| Crystal | Space group | System | Method | Remark | Result | experiment |
|---|---|---|---|---|---|---|
| Ti3C2O | C2/m | Mo replacing Ti (site 1 of 2), substituted fraction x = 1/18 | r²SCAN | - | density of states within about 0.4 eV of the Fermi level 0.322 states/eV per atom | - |
| Ag2GaS3 | Cc | (010) surface, 17.9-Å-thick slab | DFT-LDA | doubtful: it includes the strain energy of another functional's geometry | surface energy 0.59 J/m² | - |
| LaIrZn | Pnma | (010) surface, 8.3-Å-thick slab | r²SCAN | - | surface energy 1.14 J/m² | - |
| La5Ag4 | C2/m | (010) surface, 8.0-Å-thick slab | r²SCAN+D3(BJ)+SOC | doubtful: it includes the strain energy of another functional's geometry | surface energy 0.99 J/m² | - |
| LuMn4Al8 | C2/m | Sn replacing Al (14-fold site), substituted fraction x = 1/16 | HSE | doubtful: the cell isn't fully relaxed | density of states within about 0.4 eV of the Fermi level 0.276 states/eV per atom | - |
| FeSeO3F | P2_1/c | - | HSE | not the ground state | calculated widest gap near the Fermi level 3.495 eV; calculated gap between filled and empty levels 3.495 eV; largest spin moment on one atom 4.186 μB | - |
| Fe2CoSn | F-43m | In substituting for Sn, 1 in 8 | PBEsol+DMFT | - | largest lasting moment of a d shell in the paramagnet 2.559 μB; largest instantaneous moment of a d shell 2.759 μB | - |
| MgHg2Te3 | Cc | (010) surface, 20.6-Å-thick slab | HSE | - | calculated band gap 1.34 eV | - |
| chalcopyrite In0.5Ga0.5Sb | - | (110) surface, 13.4-Å-thick slab | HSE03 | - | calculated smallest direct gap 1.005 eV | bulk In0.5Ga0.5Sb (alloy, F-43m): band gap = 0.43 eV |
| BaAg2In2 | P4/nmm | (100) surface, 7.2-Å-thick slab | GGA-PBEsol | doubtful: the cells may differ in a second way, such as a distortion that only some of them made, so their differences needn't come from the stated change | surface energy 0.73 J/m² | - |
| TiAuZn2 | F-43m | - | BEEF-vdW | doubtful: it includes the strain energy of another functional's geometry | formation energy -0.19 eV per atom | - |
| BaIrRhCu | R3m | - | r²SCAN | - | density of states within about 0.2 eV of the Fermi level 0.637 states/eV per atom; mean Fermi velocity 3.581 10⁵ m/s; spin polarisation near the Fermi level -50.36 %; shear modulus (Hill average) 33.65 GPa; Young's modulus (Hill average) 89.62 GPa; elastic constant C11 239.5 GPa | - |